Computed values

amorphous In-Ga-Zn oxide (In:Ga:Zn = 3:1:2), O atom (bonded to 2 In, 1 Ga and 1 Zn at 1.85 to 2.27 Å), defect-free, quenched sample 1
functional: r2SCAN with semicore states
remark: such values missed their lab check; a learned potential made the glass
¹⁷O NMR quadrupolar coupling parameter C_Q: 3.12 MHz

the reaction Si2H6* → 2 SiH3* on Si-terminated CoSi2(111) precovered with 3.6 CO per nm², 1.12 nm² cell
functional: harmonic transition-state theory on rev-vdW-DF2
remark: this method missed its lab check on clean surfaces' barriers
log₁₀ of the forward rate constant k_f (s⁻¹) at 200 °C: -1.0
log₁₀ of the forward rate constant k_f (s⁻¹) at 300 °C: 1.2
log₁₀ of the forward rate constant k_f (s⁻¹) at 400 °C: 2.7
log10 of the backward rate constant in site⁻¹ s⁻¹ at 300 °C and unit coverages: -4.9
log10(s_r) at 300 °C, with s_r the reactive sticking coefficient without blocking by the layer: -10.9